Calculated properties

At the r2SCAN+rVV10 level, O2/O-terminated TiN(111), O filling the next N layer, one in three O bearing H (coverage 1.08 per nm², intact) (remark: an idealized termination; at best metastable, as a reacted form is lower in r2SCAN+rVV10; a bond of the surface opens) shows a length of the shortest adsorbate-to-surface O-Ti bond of 1.81 Å and a largest O-O bond length change upon adsorption of 0.249 Å.

At the optB88-vdW level, hexafluoroacetylacetone (enol) adsorbed on bare C54-TiSi2(001) (coverage 0.64 per nm², intact) (remark: the thin slab distorts; the surface is metastable, as it has a lower form) shows a length of the shortest adsorbate-to-surface O-Ti bond of 1.93 Å.